Computed values

Formula, Space group, Case, Theory, Result
RuCo2Al, Fm-3m, -, r2SCAN, formation energy per atom -0.26 eV per atom
Tl2InTiCl6, R-3, "I at the Cl position, sublattice concentration 1/18", r2SCAN, cell spin magnetic moment 3 μ_B; largest single-site spin moment (m_max) 0.866 μ_B